First-principles data

| formula | symmetry | system | functional | remark | result |
|---|---|---|---|---|---|
| 4H-SiC | P63mc | As on Si's site next to a vacancy of C, 4H polytype, charge 0, spin 1/2, on the hexagonal site of Si and the quasi-cubic site of C, about Cs symmetry, nucleus: C with 4 Si at 1.88 to 1.89 Å, 1.88 Å from the atom with the most spin | DD-PBE0 on HSE06 geometries | - | ¹³C Fermi contact term a 32.1 MHz; axial component b of the carbon-13 hyperfine tensor (A∥ = a + 2b) 3.90 MHz; net spin within the atom's Voronoi cell 0.044 electrons |
| C | Fd-3m | Va_C–H_i pair, charge 0, spin 3/2, about C3v symmetry, nucleus: C with 3 C at 1.49 Å, with the most spin, mean of 3 alike | r2SCAN on HSE06 geometries | a state with opposed spins is lower; not HSE06's ground state; in a test radical the isotropic part was over 25% off the all-electron value | ¹³C Fermi contact term a 79.3 MHz; axial component b of the carbon-13 hyperfine tensor (A∥ = a + 2b) 25.4 MHz |